Within BLYP, Pt₇Co₂ [P3̄1m, No. 162] (at the lattice parameters of Rh₂Pt₇) is found to have a net magnetization of 0.69 μB per atom.

ScTaN2O [P4mm] (at 10 GPa) was studied in r2SCAN, where its V/N equals 12.5 A^3/atom.

InAu [Pnma, No. 62] (uniaxial ε_[100] = +3.6%, ε⊥ = 0) was studied in r2SCAN+SOC, where its density of states within about 0.2 eV of the Fermi energy equals 0.313 states/eV per atom and its σ (uniaxial, tension positive) equals 3.299 GPa.

Within OFR2, Ni₄Co₃ [R3, No. 146] is found to have a density of states within about 0.2 eV of the Fermi energy of 1.074 states/eV per atom, a spin polarization near EF of -72.16 % and a max. atomic spin moment ms of 1.699 Bohr magnetons.

Within r2SCAN+rVV10, Co₁₂NbTaTi₂ [P4/mmm, No. 123] (remark: doubtful: it includes the strain energy of another functional's geometry) is found to have a formation energy per atom of -0.08 eV atom⁻¹.

Within r2SCAN, Pb5S2Se2Te [C2/m] (remark: doubtful: it includes the strain energy of another functional's geometry) is found to have a formation energy per atom of -0.62 eV atom⁻¹.

Within HSE06+D3(BJ), Nb₂TaS₃Se₃ [P3m1, No. 156] (remark: doubtful: it includes the strain energy of another functional's geometry) is found to have a formation energy per atom of -1.04 eV atom⁻¹.

Within MACE-MPA-0+D3(BJ) (machine-learned potential), Cu₂BiYTe₄ [P2/m, No. 10] is found to have a VRH shear modulus G of 18.97 GPa, a Young's modulus E in the Hill approximation of 49.78 GPa, a Poisson's ratio (Voigt–Reuss–Hill average) of 0.312, a polycrystalline longitudinal sound velocity of 3.121 km/s, a polycrystalline shear wave velocity of 1.631 km/s and an elastic Debye temperature θD of 180.6 K.

Au₄Ni₄Zr [I4/mmm, No. 139] was studied in LDA (remark: doubtful: it includes the strain energy of another functional's geometry), where its formation energy per atom equals -0.05 eV atom⁻¹.

SnHf₂GeO₈ [I4̄m2, No. 119] (+0.75% shear deformation between [110] and [001]) was studied in r2SCAN, where its strain energy per atom equals 0.174 meV/atom and its tangential stress equals 0.515 GPa.

TaCrSr₂O₆ [P4/mcc, No. 124] was studied in LAK (remark: not the ground state; doubtful: it includes the strain energy of another functional's geometry), where its formation energy per atom equals -3.19 eV atom⁻¹.

Within mBJ+SOC, Al₈PAs₃Sb₄ [C2, No. 5] (ε_[010] = -1.5%, uniaxial) is found to have a calculated band gap of 1.62 eV.